Simulation summary

At the r2SCAN meta-GGA level, Zr<sub>2</sub>Sc<sub>2</sub>N<sub>3</sub> (space group C2/m, #12) shows a reflectivity at 450 nm of 44 %, a reflectivity at 550 nm of 45 %, a reflectivity at 633 nm of 51 % and a reflectivity at 650 nm of 51 %.
At the r2SCAN+U level, CaV2O(PO4)2 (space group Pnma) shows a G-modulus of 51.7 GPa, a Young's modulus E of 132 GPa, a Poisson's ratio σ of 0.28, a crystal density of 3.44 g cm⁻³, a K of 90.2 GPa and an elastic anisotropy index Aᵁ of 1.1.
At the r2SCAN meta-GGA level, KSbO3 (space group R-3) shows a G-modulus of 36.9 GPa, a Young's modulus E of 95.4 GPa, a Poisson's ratio σ of 0.29, a crystal density of 4.50 g cm⁻³, a K of 70.3 GPa and an elastic anisotropy index Aᵁ of 1.5.
According to r2SCAN meta-GGA, SnAuRh<sub>2</sub> (space group Fm-3m, #225) has a ΔH<sub>f</sub> of -0.24 eV atom⁻¹.
At the r2SCAN shifted to the HSE06 gap level, Zn<sub>2</sub>Ca<sub>2</sub>LiP<sub>3</sub> (space group P6<sub>3</sub>/mmc, #194) shows an ordinary refractive index at 589 nm of 3.21 and a refractive index at 589 nm for light polarized along c of 3.29.
According to r2SCAN meta-GGA, Ti<sub>2</sub>MnCaN<sub>4</sub> (space group Cmcm, #63) has an average Bader volume of Ca of 11.3 Å^3, an average Bader volume of Mn of 8.6 Å^3, an average Bader volume of Ti of 8.0 Å^3 and an average Bader volume of N of 13.0 Å^3.
According to r2SCAN meta-GGA, Rh<sub>2</sub>Zr<sub>6</sub>Sc (space group C2/m, #12) has a mean Bader effective charge Q<sub>B</sub> of Sc of 1.40 e, a mean Bader effective charge Q<sub>B</sub> of Zr of 0.48 e and a mean Bader effective charge Q<sub>B</sub> of Rh of -2.15 e.
At the r2SCAN meta-GGA level, IrYLa<sub>2</sub>Ca (space group P4/mmm, #123) shows a mean Bader effective charge Q<sub>B</sub> of Ca of 0.72 e, a mean Bader effective charge Q<sub>B</sub> of La of 0.73 e, a mean Bader effective charge Q<sub>B</sub> of Y of 0.61 e and a mean Bader effective charge Q<sub>B</sub> of Ir of -2.79 e.
At the r2SCAN+rVV10 level, Na3Tl3MgI8 (space group R-3m) shows a shortest Mg–I bond length of 2.98 angstrom, a shortest Na–I bond length of 3.18 angstrom and a shortest Tl–I bond length of 3.46 angstrom.
At the r2SCAN meta-GGA level, Zr2Cu2Ga (space group Immm) shows a 400–700 nm absorption cross section per volume of a sphere in water in the small-particle limit of 22 μm²/μm³ and a 700–1350 nm absorption cross section per volume of a sphere in water in the small-particle limit of 4.9 μm²/μm³.
According to r2SCAN meta-GGA, Ga<sub>4</sub>Pt<sub>2</sub>MgY (space group Amm2, #38) has an interband ε<sub>2</sub> at 3 eV of 13 and an interband ε<sub>2</sub> at 5 eV of 7.6.
According to r2SCAN meta-GGA, Sn<sub>2</sub>Cu<sub>2</sub>Ca (space group C2/m, #12) has a 400–700 nm absorption cross section per volume of a sphere in water in the small-particle limit of 14 μm²/μm³ and a 700–1350 nm absorption cross section per volume of a sphere in water in the small-particle limit of 7.8 μm²/μm³.